formula, space group, system, functional, nearest-neighbor distance of P in the bulk [Å], Löwdin atomic charge on P (bulk) [e]
Rh (metallic rhodium), Fm-3m, "substitutional P on the Rh site at the 1/2⟨110⟩ edge dislocation, Burgers vector 1/2⟨110⟩, line along ⟨112⟩, glide plane (111), one defect per 9.3 Å of line", DFT (PBEsol), 2.64, -0.13